Simulation summary

We ran r2SCAN+rVV10 on K4Au6S5 (space group P-62c) and found that its average QTAIM charge of K is 0.83 e, its average QTAIM charge of Au is -0.01 e and its average QTAIM charge of S is -0.65 e.

When monoclinic C22H12S (space group P2_1) is calculated with r2SCAN+rVV10, the ⟨V_Bader⟩(C) is 10.3 Å³, the ⟨V_Bader⟩(H) is 6.4 Å³ and the ⟨V_Bader⟩(S) is 25.3 Å³.

When KSrSnCl5 (space group C2/c) is calculated with r2SCAN+rVV10, the average QTAIM charge of K is 0.88 e, the average QTAIM charge of Sr is 1.63 e, the average QTAIM charge of Sn is 1.29 e and the average QTAIM charge of Cl is -0.76 e.

When tetragonal BiPmO2Br2 (space group P4mm) is calculated with r2SCAN+rVV10, the electron effective mass is 0.29 m₀.